Computed values

Formula; Symmetry; System; Method; Electron affinity [eV]
(010) monoclinic ordered In₀.₅Sc₀.₅N surface; Cm; slab thickness = 3.5 Å; r2SCAN+D3(BJ)-ATM; 2.79
monoclinic HfSn₃S₈; C2/m; sheet, 1-layer-thick film; r2SCAN+D3(BJ); 5.75
baddeleyite-type NbNO; P21/c; (001) surface, 7.6 Å film; GGA-PBE; 5.12
(0001) ilmenite-type MgGeO₃ surface; R-3; slab thickness = 13.9 Å; GGA-PBEsol; 2.22